{"formula": "solid Hf(C7H14NO)4 (C7H14NO has SMILES CC(C)N=C([O-])C(C)C)", "case": "molecular solid, P-1, 4 f.u. per primitive cell, assumed isostructural with the zirconium analogue", "xc": "PBE0-D4//rev-vdW-DF2", "remark": "the same calculation in rev-vdW-DF2 missed its lab check on differences between like compounds", "magnitude of the static lattice energy (vibrations neglected) [kJ mol⁻¹]": 124.3, "sublimation enthalpy at 298 K, estimated as the static lattice energy magnitude minus 2RT [kJ mol⁻¹]": 119.4, "D4 London dispersion contribution to the sublimation energy (no vibrations) [kJ mol⁻¹]": 151.2}
{"formula": "Fe(F6-acac)2 in the solid state", "case": "C2/c molecular crystal, primitive cell of 4 formula units, disorder represented by an ordered model", "xc": "r2SCAN-D4//rev-vdW-DF2", "remark": "the same calculation in rev-vdW-DF2 missed its lab check on differences between like compounds", "magnitude of the static lattice energy (vibrations neglected) [kJ mol⁻¹]": 114.7, "sublimation enthalpy at 298 K, estimated as the static lattice energy magnitude minus 2RT [kJ mol⁻¹]": 109.7, "D4 London dispersion contribution to the sublimation energy (no vibrations) [kJ mol⁻¹]": 64.5}
{"formula": "solid Er(bipy)(C6H9O2)3 (C6H9O2 has SMILES CCC(=O)C=C(C)[O-])", "case": "P21/c molecular crystal with 4 formula units in the primitive unit cell", "xc": "rev-vdW-DF2", "remark": "this method missed its lab check on differences between like compounds; this functional's sublimation energies depend on the pseudopotentials", "magnitude of the static lattice energy (vibrations neglected) [kJ mol⁻¹]": 212.7, "sublimation enthalpy at 298 K, estimated as the static lattice energy magnitude minus 2RT [kJ mol⁻¹]": 207.7, "cohesive energy of the crystal relative to unrelaxed molecules [kJ mol⁻¹]": 229.7, "single-molecule energy change on optimisation in vacuo from the solid-state geometry [kJ mol⁻¹]": -17.0}
{"formula": "solid W(C5H5)(allyl)(CO)2", "case": "molecular crystal, SG P21/c, 8 f.u./primitive cell, hypothetical packing from the Cr analog, disordered structure modeled as ordered", "xc": "r2SCAN+rVV10//rev-vdW-DF2", "remark": "the same calculation in rev-vdW-DF2 missed its lab check on differences between like compounds", "magnitude of the static lattice energy (vibrations neglected) [kJ mol⁻¹]": 105.3, "sublimation enthalpy at 298 K, estimated as the static lattice energy magnitude minus 2RT [kJ mol⁻¹]": 100.3}
{"formula": "solid Zn(C12H28NP2Te2)2 (C12H28NP2Te2 has SMILES CC(C)P(=[Te])(N=P([Te-])(C(C)C)C(C)C)C(C)C)", "case": "P21/c molecular crystal with 4 formula units in the primitive unit cell", "xc": "PBE0-D4//rev-vdW-DF2", "remark": "the same calculation in rev-vdW-DF2 missed its lab check on differences between like compounds", "magnitude of the static lattice energy (vibrations neglected) [kJ mol⁻¹]": 198.2, "sublimation enthalpy at 298 K, estimated as the static lattice energy magnitude minus 2RT [kJ mol⁻¹]": 193.2, "D4 London dispersion contribution to the sublimation energy (no vibrations) [kJ mol⁻¹]": 220.8}
{"formula": "sublimation Fe2(iPr-amd)4(s) → Fe2(iPr-amd)4(g)", "case": "C2/c molecular crystal with 2 formula units in the primitive unit cell", "xc": "rev-vdW-DF2", "remark": "this method missed its lab check on differences between like compounds; this functional's sublimation energies depend on the pseudopotentials", "magnitude of the static lattice energy (vibrations neglected) [kJ mol⁻¹]": 175.6, "sublimation enthalpy at 298 K, estimated as the static lattice energy magnitude minus 2RT [kJ mol⁻¹]": 170.6, "cohesive energy of the crystal relative to unrelaxed molecules [kJ mol⁻¹]": 178.9, "single-molecule energy change on optimisation in vacuo from the solid-state geometry [kJ mol⁻¹]": -3.3}
{"formula": "solid-state Au(PCl₃)Cl", "case": "P21/c molecular crystal with 4 formula units in the primitive unit cell", "xc": "r2SCAN+rVV10//rev-vdW-DF2", "remark": "the same calculation in rev-vdW-DF2 missed its lab check on differences between like compounds", "magnitude of the static lattice energy (vibrations neglected) [kJ mol⁻¹]": 107.4, "ΔH_subl at T = 298 K [kJ mol⁻¹]": 102.5}
{"formula": "solid V(S2CNEt2)3", "case": "P21/c molecular crystal with 4 formula units in the primitive unit cell", "xc": "r2SCAN+rVV10//rev-vdW-DF2", "remark": "the same calculation in rev-vdW-DF2 missed its lab check on differences between like compounds", "magnitude of the static lattice energy (vibrations neglected) [kJ mol⁻¹]": 206.9, "sublimation enthalpy at 298 K, estimated as the static lattice energy magnitude minus 2RT [kJ mol⁻¹]": 201.9}
{"formula": "sublimation 1/2 Zn2(C7H21N2SSi2)2(Me)2(s) → ZnC8H24N2SSi2(g) (C7H21N2SSi2 has SMILES C[S+]([N-][Si](C)(C)C)[N-][Si](C)(C)C)", "case": "P21/c molecular crystal with 4 formula units in the primitive unit cell", "xc": "r2SCAN-D4//rev-vdW-DF2", "remark": "the same calculation in rev-vdW-DF2 missed its lab check on differences between like compounds", "magnitude of the static lattice energy (vibrations neglected) [kJ mol⁻¹]": 112.4, "sublimation enthalpy at 298 K, estimated as the static lattice energy magnitude minus 2RT [kJ mol⁻¹]": 107.5}
{"formula": "solid Ni(C11H25NPS)2 (C11H25NPS has SMILES CC(C)N=P([S-])(C(C)(C)C)C(C)(C)C)", "case": "P21/c molecular crystal with 4 formula units in the primitive unit cell", "xc": "r2SCAN+rVV10//rev-vdW-DF2", "remark": "the same calculation in rev-vdW-DF2 missed its lab check on differences between like compounds", "magnitude of the static lattice energy (vibrations neglected) [kJ mol⁻¹]": 152.2, "sublimation enthalpy at 298 K, estimated as the static lattice energy magnitude minus 2RT [kJ mol⁻¹]": 147.2}
{"formula": "solid Lu(C13H32N3Si2)(hmds)2 (C13H32N3Si2 has SMILES CC(C)N=C([N-]C(C)C)N([Si](C)(C)C)[Si](C)(C)C)", "case": "molecular solid, P21/c, 4 f.u. per primitive cell, assumed isostructural with the cerium analogue", "xc": "r2SCAN+rVV10//rev-vdW-DF2", "remark": "the same calculation in rev-vdW-DF2 missed its lab check on differences between like compounds", "magnitude of the static lattice energy (vibrations neglected) [kJ mol⁻¹]": 163.1, "sublimation enthalpy at 298 K, estimated as the static lattice energy magnitude minus 2RT [kJ mol⁻¹]": 158.2}
{"formula": "sublimation 1/2 Li2(hmds)2(C5H10O)2(s) → LiC11H28NOSi2(g) (C5H10O has SMILES C1CCOCC1)", "case": "P21/c molecular crystal with 4 formula units in the primitive unit cell", "xc": "rev-vdW-DF2", "remark": "this method missed its lab check on differences between like compounds; this functional's sublimation energies depend on the pseudopotentials", "magnitude of the static lattice energy (vibrations neglected) [kJ mol⁻¹]": 171.2, "sublimation enthalpy at 298 K, estimated as the static lattice energy magnitude minus 2RT [kJ mol⁻¹]": 166.2}
{"formula": "solid Hf(C6H6NO)2(OtBu)2 (C6H6NO has SMILES [O-]Cc1ccccn1)", "case": "molecular solid, P21/c, 8 f.u. per primitive cell, assumed isostructural with the titanium analogue", "xc": "PBE0-D4//rev-vdW-DF2", "remark": "the same calculation in rev-vdW-DF2 missed its lab check on differences between like compounds", "magnitude of the static lattice energy (vibrations neglected) [kJ mol⁻¹]": 141.5, "sublimation enthalpy at 298 K, estimated as the static lattice energy magnitude minus 2RT [kJ mol⁻¹]": 136.5, "D4 London dispersion contribution to the sublimation energy (no vibrations) [kJ mol⁻¹]": 136.8}
{"formula": "solid Fe(C16H21N) (C16H21N has SMILES CCCCN(Cc1ccc[cH-]1)C[c-]1cccc1)", "case": "P21/c molecular crystal with 4 formula units in the primitive unit cell", "xc": "r2SCAN-D4//rev-vdW-DF2", "remark": "the same calculation in rev-vdW-DF2 missed its lab check on differences between like compounds", "magnitude of the static lattice energy (vibrations neglected) [kJ mol⁻¹]": 102.8, "sublimation enthalpy at 298 K, estimated as the static lattice energy magnitude minus 2RT [kJ mol⁻¹]": 97.9, "D4 London dispersion contribution to the sublimation energy (no vibrations) [kJ mol⁻¹]": 66.2}
{"formula": "solid Sc(C9H15O2)3 (C9H15O2 has SMILES CCCCC(C(C)=O)=C(C)[O-])", "case": "molecular crystal, space group P-1, 2 formula units per primitive cell, hypothetical packing copied from the Co analogue", "xc": "rev-vdW-DF2", "remark": "this method missed its lab check on differences between like compounds; this functional's sublimation energies depend on the pseudopotentials", "magnitude of the static lattice energy (vibrations neglected) [kJ mol⁻¹]": 195.3, "sublimation enthalpy at 298 K, estimated as the static lattice energy magnitude minus 2RT [kJ mol⁻¹]": 190.4, "cohesive energy of the crystal relative to unrelaxed molecules [kJ mol⁻¹]": 217.4, "single-molecule energy change on optimisation in vacuo from the solid-state geometry [kJ mol⁻¹]": -22.0}
{"formula": "sublimation 1/2 Hf2(thd)2(OiPr)6(s) → HfC20H40O5(g)", "case": "molecular crystal in P-1, 1 formula unit in the primitive cell, disorder replaced by one ordered configuration", "xc": "r2SCAN-D4//rev-vdW-DF2", "remark": "the same calculation in rev-vdW-DF2 missed its lab check on differences between like compounds", "magnitude of the static lattice energy (vibrations neglected) [kJ mol⁻¹]": 187.1, "ΔH_subl at T = 298 K [kJ mol⁻¹]": 183.4}